Calculated properties

PBEsol gives a Zr substitutional on Nb (site 1 of 2) in Hf₄Nb₂TiC₇ (Imm2, orthorhombic) (site fraction 1/4) a density of states within about 0.4 eV of the Fermi energy of 0.228 states/eV per atom.
PBEsol predicts that a Be substitutional on Cr in A15 Cr₃Rh (site fraction 1/24) has a density of states within about 0.4 eV of the Fermi energy of 1.333 states/eV per atom, a spin polarization near EF of 1.65 %, a net spin magnetic moment per cell of 1.436 μ_B and a maximum local spin moment of 0.735 μ_B.
PBEsol gives W substituting for V in Ta5VCN5 (P3m1) (1 in 4) a density of states within about 0.4 eV of the Fermi energy of 0.243 states/eV per atom.
optPBE-vdW predicts that a Ga substitutional on Sn in HgSnBi₂ (Fm3̄m, cubic) (site fraction 1/8) has a density of states within about 0.4 eV of the Fermi energy of 0.619 states/eV per atom.